We ran RPBE//rev-vdW-DF2 on Al(N(CH₃)₂)Br bound to the mixed Al–Sc termination of Al₃Sc(111) (remark: the same calculation in rev-vdW-DF2 missed its lab check) and found that its ΔEf (vs. Al(s), HBr(g), CH₄(g), NH₃(g), H₂(g)) is 0.40 eV.

In the lab, CoSi2 (Fm-3m) shows a work function of 4.62 eV (polycrystal). We ran rev-vdW-DF2 on the (310) face of CoSi₂ (Fm3̄m, #225) (remark: not checked against measurements) and found that its work function Φ is 4.8 eV.

When the reaction butanal → C4H7O* + H* (by C-H scission, on the surface's metal atoms) on pristine TiN(100) (simulation cell cross-section 1.16 nm²) is calculated with optB88-vdW//r2SCAN+rVV10 (remark: not checked against measurements), the final-state energy with products adsorbed, relative to reactants at infinite separation is -1.26 eV.

When V_O-V_O in monoclinic ZrO₂ (P2₁/c, #14) (lowest-energy structure taken separately for each charge) is calculated with HSE06 hybrid DFT (remark: the supercell may bias an open shell's anisotropy; its two charges lie on unlike sites or axes; not checked against measurements), the defect level E(+1/0) − Ev, hydrostatic strain with ΔV/V₀ = -1.5% is 4.114 eV, the defect level E(+1/0) − Ev, hydrostatic strain with ΔV/V₀ = +1.5% is 4.072 eV, the CTL (+1/0) referenced to the valence band edge, -2% in-plane biaxial strain on (001) is 4.252 eV, the CTL (+1/0) referenced to the valence band edge, +2% in-plane biaxial strain on (001) is 3.970 eV, the (+1/0) charge transition level above the VBM at -1% strain under uniaxial stress along [100] is 4.130 eV and the (+1/0) charge transition level above the VBM at +1% strain under uniaxial stress along [100] is 4.053 eV.

When an isolated neutral Y–Ag atom pair (lowest-lying state found, central collision (b = 0), energy in the centre-of-mass frame) is calculated with scalar-relativistic PBE0 (remark: not checked against measurements), the classical turning point at 1000 eV is 0.682 Å and the classical turning point at 3000 eV is 0.4808 Å.

We ran PBEsol on r2SCAN geometries on slip by 1/2[11̄0] on the (111) plane in AlAs (F4̄3m, #216) (shuffle set, 2% biaxial compressive strain in the slip plane) (remark: not checked against measurements) and found that its γus (normal and lateral relaxation) is 829 mJ/m².

When bond scission in a free SnH₃(SiH₃) molecule to form SnH₃ and SiH₃ is calculated with B2GP-PLYP-D3(BJ)//ωB97X-D3(BJ) (remark: not checked against measurements), the BDE at 0 K is 2.86 eV.

We ran a collision-limit estimate on ωB97M-V//PBE0-D3(BJ) on the gas-phase reaction [GaH2(NEtMe)]2 → 2 GaH2(NEtMe) (remark: not checked against measurements) and found that its common logarithm of an upper bound on the high-pressure-limit rate constant in s⁻¹ at 200 °C is -0.2, its common logarithm of an upper bound on the high-pressure-limit rate constant in s⁻¹ at 300 °C is 3.5 and its common logarithm of an upper bound on the high-pressure-limit rate constant in s⁻¹ at 400 °C is 6.0.

We ran RPBE on P substituting for Co at the B20 CoSi(001)/Ti-terminated TiN(111) coincidence interface (1 solute per 1.15 nm², 6:15 surface unit cell match, twist angle 0°, TiN strain 1.5% and -2.4%) (remark: not checked against measurements; an idealized interface, with no sites tried inside the TiN; the interface was relaxed in a higher electronic state; the solute relaxes over 1 Å off that site) and found that its min E_seg vs. substitutional solute in bulk CoSi (E_seg < 0: segregation favored) is -3.04 eV.

We ran r2SCAN meta-GGA on wurtzite AlN doped with Mg on 18.8% of cation sites and charge-compensated by vacancies on 6.25% of the N sites (stress-free, Al₃₉Mg₉N₄₅ SQS supercell, one configuration) and found that its piezoelectrically stiffened longitudinal sound velocity along the c axis is 9.75 km/s.

When the recoil ejection of OH from the surface of Si0.5Ge0.5(100), with OH on each dimer's Si and H on its Ge, on alternate sides of the row (outward momentum normal to the surface imparted to the entire OH moiety, attached via 1 O–Si bond with its O lying 0.57 Å beneath the topmost atom, 1.22 nm² simulation cell, 0 K) is calculated with r2SCAN+rVV10 on r2SCAN geometries (remark: not checked against measurements), the energy required to fully detach neutral OH without re-optimisation of either fragment is 4.78 eV.

We ran r2SCAN ΔSCF on r2SCAN+rVV10 geometries on a C atom (bonded to 3 H and C) of intact adsorbed BuNH2 on O-covered Mo(110) (0.50 ML, threefold sites, 2×1) (surface concentration Γ = 0.89 nm⁻²) (remark: its lab check passed, but had no case like this; the hole is probably overscreened in this small cell) and found that its Fermi-referenced C 1s XPS binding energy calibrated to a single measured peak is 284.75 eV.